Simulation summary

Crystal; Space group; System; Theory; Remark; Conduction band minimum below the vacuum level [eV]; observed
ordered CuIn₀.₅Al₀.₅Se₂(101) slab; I4̄; terminated by Se over Al, from the bulk band edges; HSE06 hybrid DFT; -; 4.4; -
Ga₂Mg₃S₆(112̄0) slab; R3; terminated by MgS₂ over 2 Mg, from the bulk band edges; HSE06 hybrid DFT; -; 3.4; -
BiLa₃O₇(110) slab; Cmcm; terminated by a half layer of O over 3 O, from the bulk band edges; HSE06 hybrid DFT; -; 3.7; -
trigonal selenium(101̄0) slab; -; terminated by Se over Se and Se, from the bulk band edges; r2SCAN+rVV10; -; 4.2; Se (hexagonal, P3121): electron affinity = 4.73 eV
palladium(II) oxychloride (Pd₂OCl₂); I4₁/amd; (112) face, terminated by Cl over a half layer of Pd and PdO, from the bulk band edges; r2SCAN meta-GGA; -; 4.9; -
C5H3ClCuNS; P21/c; (100) surface, ending in Cl over H, from the bulk band edges; r2SCAN+rVV10; -; 2.5; -
PdPb₂Br₆(111) slab; P2₁/c; terminated by Br over Br and Br, from the bulk band edges; HSE06 hybrid DFT; -; 4.8; -
α-zinc pyrovanadate(111) slab; -; terminated by O over O, O and ZnV₂O, from the bulk band edges; r2SCAN meta-GGA; -; 5.6; -
Al₂SrSiS₆(021) slab; C2/c; terminated by Al over AlS₄, from the bulk band edges; r2SCAN+rVV10; -; 3.2; -
Al₂MnSe₂S₂(010) slab; C2; terminated by a half layer of Al over 2 Se, from the bulk band edges; HSE06 hybrid DFT; -; 4.4; -
calcium magnesium pyrophosphate (CaMgP₂O₇); P1̄; (100) face, terminated by O over O, from the bulk band edges; r2SCAN meta-GGA; -; 2.4; -
iron antimonate (FeSbO₄); Cmmm; (010) face, terminated by O over FeSbO₂, from the bulk band edges; r2SCAN+U; -; 5.7; -
BaPb₂C₂O₆F₂(011̄2) slab; R3̄m; terminated by F over PbO and C, from the bulk band edges; r2SCAN+rVV10; -; 1.9; -
ZnCu₂Sr₂O₂S₂(001) slab; I4/mmm; terminated by a half layer of S over 2 Cu, from the bulk band edges; HSE06 hybrid DFT; -; 4.7; -
melilite-type CuBa₂Ge₂O₇(110) slab; -; terminated by GeO over 2 O, from the bulk band edges; HSE06 hybrid DFT; -; 3.3; -
CaAs2O6; P-31m; (0001) surface, ending in half a plane of Ca over 3 O, from the bulk band edges; r2SCAN meta-GGA; -; 0.4; -
Y2CS; R-3m; (01-12) surface, ending in Y over CS, from the bulk band edges; HSE06 hybrid DFT; The ionisation energy lies outside the usual range, so it may be wrong; 1.4; -
AgBS₂(111̄) slab; C2/c; terminated by S over B, from the bulk band edges; HSE06 hybrid DFT; -; 3.6; -
ordered AgInSe₀.₅S₁.₅(201̄) slab; C2; terminated by S over In, from the bulk band edges; HSE06 hybrid DFT; -; 5.0; -
BaBiO(BO3); Pnma; (101) surface, ending in 2 O over O, from the bulk band edges; r2SCAN meta-GGA; -; 1.8; -
thiospinel Cr₄FeCuS₈(331) slab; -; terminated by a half layer of S over Cr, Fe, a half layer of S, 2 S, 2 Cr (out of 3 Cr) and 2 S, from the bulk band edges; r2SCAN meta-GGA; -; 5.5; -
manganese aluminate spinel(110) slab; -; terminated by a half layer of Al over O, from the bulk band edges; HSE06 hybrid DFT; -; 1.8; -
AgLaBaS₃(130) slab; Cmcm; terminated by Ag over BaS, from the bulk band edges; r2SCAN+rVV10; -; 2.5; -
C₆H₆CdN₁₀O₂S(102) slab; P1̄; terminated by N over C₂H₂N, from the bulk band edges; HSE06 hybrid DFT; -; 2.7; -